DFT results

r2SCAN meta-GGA run on Ga2Li2Se3S (Cm, No. 8) (remark: doubtful: it includes the strain energy of another functional's geometry) finished: energy of mixing ΔE_mix (reference states: LiGaS2 and LiGaSe2, both in space group R3m) = 30.31 meV/atom
HSEsol run on GaLiSeS (Cm, No. 8) (remark: doubtful: it includes the strain energy of another functional's geometry) finished: energy of mixing ΔE_mix (reference states: LiGaS2 and LiGaSe2, both in space group R3m) = 5.027 meV/atom